orthorhombic W2C(010)/tetragonal TeO2(100) interface / r2SCAN+rVV10 / shortest distance across: 1.87 Å / interface dipole: 0.36 eV
hexagonal Mo2GaC(10-10)/hexagonal ScAl3C3(0001) interface / r2SCAN+rVV10 (remark: this method failed a lab check: work of separation) / work of separation: 1.16 J/m²